Simulation summary

Compound, System, Functional, Remark, Relative enthalpy at 298 K (vs. separated reactants) [kJ mol⁻¹]
reactant complex of the gas-phase protolysis Rh(hfac)(CO)2 + N2H4 → Rh(NH2NH)(CO)2 + Hhfac, "singlet; Hhfac: hexafluoroacetylacetone (enol), hfac: hexafluoroacetylacetonate", ωB97M-V//ωB97X-D3(BJ), not checked against measurements, -34.0